[r²SCAN] sapphire (aluminum oxide), Al monovacancy (VAl), N↑ − N↓ equivalent to 2 μB at q = -1 and 1 μB at q = -2, higher-lying local minimum at q = -1 (remark: less sure for a partly filled level): mass-weighted lattice relaxation ΔQ between the -1 and -2 charge states = 0.94 amu^½ Å, largest single-atom relaxation between charge states -1 and -2 = 0.09 angstrom